{"compound": "CrB-type yttrium monosilicide", "system": "(010) face", "method": "r²SCAN", "remark": "on (010), next to Si and Y, at a higher saddle than the lowest, with the bond at 1.41 Å", "r2SCAN transition-state energy for N₂ dissociation [eV]": -0.03}